Q: What does evGW@r2SCAN give for AlAsIn4P3Sb (#8)?
A: The calculated energy band gap is 1.0 eV.

Q: What does HSE12 give for the (11-20) surface of AgMnSe2 (P-3m1) (7.5 Å film)?
A: The maximum local spin moment is 4.405 μB.